Computed values

isolated neutral Ne–Br atom pair, collision treated classically, repulsive wall only, lowest state found, as a function of relative translational energy by scalar-relativistic PBE0 (remark: not checked against measurements) -> MTCS at 100 eV 2.85 Å², MTCS at 300 eV 1.70 Å², MTCS at 1000 eV 0.828 Å², MTCS at 3000 eV 0.373 Å²